Compound; Symmetry; Case; experiment; Theory; Remark; Result
Ga-II; #220; +3% uniaxial strain parallel to [110]; unstrained Ga (orthorhombic, Cmce): density 5.904 g/cm³ (302.8 K, solid); DFT-PBE; -; "density 6.061 g/cm³; mean distance to the nearest neighbour 2.833 Å; shortest distance from Ga to its first shell of neighbours 2.833 Å; longest distance from Ga to its first shell of neighbours 2.909 Å; mean transverse strain -1.014 %"
Hg6S2Se3Te; #156; (0001)-plane biaxial strain: +2%; -; DFT-HSE06; -; theoretical band gap 0.00 eV
cubic PbCsF3; -; +2% (001) biaxial strain, out-of-plane dimension fixed; -; MACE-MPA-0 (machine-learned potential); without LO-TO splitting; top optical phonon 123 cm⁻¹
NbSe2; -; sheet, +0.5% in-plane uniaxial strain perpendicular to the shortest lattice vector; -; DFT-r2SCAN; -; density of states within about 0.2 eV of the Fermi level 0.899 states/eV per atom
Co7Ti4Ge6; #229; -; -; MACE-MPA-0 (machine-learned potential); -; energy of formation -0.51 eV per atom
InAgPCl; #187; -; -; revPBE; doubtful: it includes the strain energy of another functional's geometry; energy of formation 0.02 eV per atom
Pb4AuPd; #97; (001)-plane biaxial strain: -2.4%; -; DFT-r2SCAN; -; "density of states within about 0.2 eV of the Fermi level 0.403 states/eV per atom; mean in-plane stress, positive in tension -1.670 GPa"
Zn3CdSSe3; #160; +2% uniaxial strain parallel to [1-100]; -; SevenNet-l3i5 (machine-learned potential); -; "energy relative to the unstrained cell 1.611 meV/atom; uniaxial stress, positive in tension 1.095 GPa"